Calculated properties

- hydrogen-terminated Si0.5Ge0.5 (100)-(2×1) with singly capped dimer atoms, modified by adding 0.8 × 10¹⁴ cm⁻² of HF, recoil ejection of H from the surface, one trajectory with 3.333 eV imparted along the outward normal to the topmost atom, H, held to the surface by 1 H-Ge bond, 1.22 nm² surface cell at 0 K: r2SCAN molecular dynamics maximum restoring force on the H atom 2.69 eV/Å, outward z-displacement of H at max. force 0.53 Å, emission angle with respect to the normal at the moment the hydrogen escapes the surface 27 degrees, in-plane E_k of the H recoil as it escapes the surface 0.05 eV, instantaneous kinetic energy of the substrate atoms as the H breaks clear 0.02 eV, displacement of the most displaced slab atom as the hydrogen atom clears the surface 0.03 Å
- Si(100)-(2×1), with one NH2 and one H on each dimer, and every NH2 on the same side of the row, recoil ejection of H from the surface, one trajectory with 5.447 eV imparted along the outward normal to the topmost atom, H, held to the surface by 1 H-N bond, 1.18 nm² surface cell at 0 K: r2SCAN molecular dynamics maximum restoring force on the H atom 5.02 eV/Å, outward z-displacement of H at max. force 0.62 Å, emission angle with respect to the normal at the moment the hydrogen escapes the surface 47 degrees, in-plane E_k of the H recoil as it escapes the surface 0.35 eV, instantaneous kinetic energy of the substrate atoms as the H breaks clear 0.18 eV, displacement of the most displaced slab atom as the hydrogen atom clears the surface 0.32 Å